Computed values

crystal  case  method  remark  result
SiO2 (amorphous, F coverage 4.1 nm⁻²)  etch step (*O)3SiF + CF4(g) → (*O)2SiF2 + *OCF3 (CF4 breaking the Si-O back bond), attack on the 1.64 Å bond of the Si with pre-reaction bonds to F (1.56 Å) and O (1.61, 1.62, 1.64 Å), in a cell of 1.45 nm²  r²SCAN+rVV10  one patch of a glass that a learned potential made; one site of one small amorphous model; the surface is metastable, as it has a lower form  change in surface-normal dipole per cell at the TS vs. the pre-reaction surface (outward positive) -0.26 e Å; dipole change Δμ per cell along the outward surface normal (adsorbed-product state minus starting surface) -0.06 e Å
otherwise H-covered Si(001)-2×1, with its top layer of Ge  reaction Ga(C2H5)2* → GaH(C2H5)* + C2H4(g) (β-hydride elimination; the group's β H atom goes to the Ga atom that bore the alkyl) at the two atoms of one dimer (Ge-Ga(C2H5)2 and Ge-H), 2.36 nm² cell  r²SCAN+rVV10  -  out-of-plane dipole moment change per cell from the starting surface to the transition state (outward positive) 0.09 e Å; Hirshfeld charge on the reacting Ga atom in the transition state 0.24 e; Hirshfeld charge on the reacting H atom in the transition state -0.07 e; outward dipole moment change Δμ per cell after the reaction step, relative to the surface before it, excluding any gas-phase product -0.12 e Å